Computed values

Task: estimate the rev-vdW-DF2 result for GaBNSb (space group P3m1).
Answer: DOS near E_F (about ±0.4 eV) 0.154 states/eV per atom

Task: estimate the DFT-LDA result for Ni2PtFe3 (space group P3m1) (constrained to the Ru3PtNi2 lattice).
Answer: DOS near E_F (about ±0.2 eV) 1.405 states/eV per atom, spin polarization around the Fermi energy -71.18 %, maximum atom-resolved spin moment 2.715 μ_B and orbital magnetic moment μ_L of the most magnetic species 0.082 μ_B

Task: estimate the PET-OMat-S (machine-learned potential) result for Pd3Co5 (space group R3m) (P = 2.5 GPa).
Answer: average volume per atom 12.6 Å^3/atom

Q: What does evGW0@r2SCAN give for ordered In0.125Al0.875As0.875Sb0.125 (space group Cm)?
A: The calculated minimum vertical band gap is 1.873 eV.

Task: estimate the evGW@r2SCAN result for Y2SO6 (space group I-42m).
Answer: calculated bandgap 8.42 eV

Task: estimate the r2SCAN meta-GGA result for Na2AgTlF6 (space group R3) (at 5 GPa).
Answer: average electron effective mass 0.60 m₀

Task: estimate the PBEsol+SOC result for SnCo2Cr (space group Fm-3m) (constrained to the CrRh2Sn lattice).
Answer: DOS near E_F (about ±0.2 eV) 0.844 states/eV per atom, maximum atom-resolved spin moment 2.490 μ_B and magnitude of the largest atomic orbital magnetic moment 0.029 μ_B

Task: estimate the DFT-LDA result for Zn3FeO4 (space group Amm2) (120-degree spiral spin configuration).
Answer: DOS near E_F (about ±0.4 eV) 0.408 states/eV per atom, maximum atom-resolved spin moment 3.440 μ_B and energy relative to the FM-initialized state 26.01 meV per Fe atom